DFT-r2SCAN predicts that Fe substituting for Ni (12-fold site) in Ca3Ni7B2 (C2/m) (1 in 21) has a lattice constant a of 8.837 Å, a lattice constant b of 5.119 Å, a lattice constant c of 7.629 Å, a mean distance from the doped site to its 2 nearest neighbours of 2.058 Å and a change in volume per atom of 0.527 %.
evGW0@r2SCAN predicts that KNa3H4S4 (P1) has an onset of strong absorption (10 per μm) of 6.828 eV, a reflectance at 589 nm of 4.827 %, a refractive index at 589 nm of 1.563, an extinction coefficient at 589 nm of 0.000, a refractive index at 193 nm of 1.861 and an extinction coefficient at 193 nm of 0.136.
DFT-r2SCAN predicts that Ga substituting for Ge in Li2BaGeO4 (I-42m) (12.5% Ga) has a lattice constant a of 5.384 Å, a lattice constant c of 7.171 Å, a mean distance from the doped site to its 4 nearest neighbours of 1.852 Å and a change in volume per atom of -0.026 %.
r2SCAN+SOC gives a neutral Si-on-Zn antisite in SrZn4Si3 (P4/mmm) (32-atom cell, from the pure elements) (remark: doubtful: it includes the strain energy of another functional's geometry) a defect formation energy of 1.0 eV.
DFT (LDA) predicts that orthorhombic Sn₂Ge₃C (100) (Imm2) (5.8 Å slab) has a work function of 4.6 eV.
SCAN+rVV10 gives a substitutional arsenic dopant in rhombohedral bismuth (R-3m) (1 of 32 replaced) (remark: doubtful) a density of states within about 0.4 eV of the Fermi level of 0.184 states/eV per atom.
DFT-HSE06 predicts that β-calcium nitride (10-10) (5.3 Å slab) has an electron affinity of 2.2 eV.
PET-OMat-S (machine-learned potential) gives tetragonal KHI₂ (100) (I4/mcm) (11.8 Å slab) a surface energy of 0.1 J/m2.